Simulation summary

| compound | space group | system | method | remark | result |
|---|---|---|---|---|---|
| Ti3Mn3O | P-31m | 2 + 2 superlattice | GAM | - | net moment 1.4 μB per atom |
| Co<sub>3</sub>Ni<sub>3</sub>Pt<sub>2</sub> | No. 47 | (1+1) SL | r2SCAN | - | net moment 1.1 μB per atom |
| Pb<sub>2</sub>Cd<sub>2</sub>S<sub>3</sub>Se | No. 160 | - | r2SCAN | - | volume 24 Å³ per atom |
| SnHgSe<sub>2</sub> | - | 2D sheet | PBEsol+D3 | doubtful: it includes the strain energy of another functional's geometry | energy of formation -0.1 eV per atom |